First-principles data

MgHf2O5(001) slab (Cmcm), 15.5 Å thick film
functional: HSE06@PBE
E_vac − E_CBM: 1.46 eV

Cd2ZnS3 (C2), (100) surface, 18.0 Å film
functional: DFT (PBEsol)
E_vac − E_CBM: 4.47 eV

MgZnSSe(11-20) slab (P3m1), 12.1 Å thick film
functional: revPBE+D3(BJ)
E_vac − E_CBM: 3.49 eV

CuGaSSe(010) slab (Cc), 15.4 Å thick film
functional: DFT-LDA
E_vac − E_CBM: 4.43 eV

NaLaO2(110) slab (I41/amd), 6.8 Å thick film
functional: HSEsol
E_vac − E_CBM: 1.48 eV

SnGeSi4(100) slab (Imm2), slab thickness 4.0 Å, H-passivated
functional: DFT (PBEsol)
E_vac − E_CBM: 3.30 eV

HfZr2TiO8 (Cmmm), (010) surface, 10.3 Å film
functional: DFT (r2SCAN)
E_vac − E_CBM: 5.17 eV

γ-GaSe (R3m), 2D sheet, 1L
functional: rev-vdW-DF2
E_vac − E_CBM: 4.12 eV
experiment: GaSe (phase not stated): electron affinity = 3.35 eV

In2GaSbAs2(11-20) slab (P3m1), 8.8 Å thick film
functional: DFT (PBE)
E_vac − E_CBM: 4.00 eV

MgZn4SeTe4(100) slab (Imm2), 8.7 Å thick film
functional: DFT (PBE)
E_vac − E_CBM: 3.72 eV

BiSbSeTe2 (C2/m), 2D sheet, layer count 2
functional: HSE06@PBE
E_vac − E_CBM: 4.28 eV

stishovite (SiO2), (110) facet, 6.0 Å thick film
functional: PBE+D3(BJ)
E_vac − E_CBM: 4.04 eV
experiment: SiO2 (phase not stated): electron affinity = 0.9 eV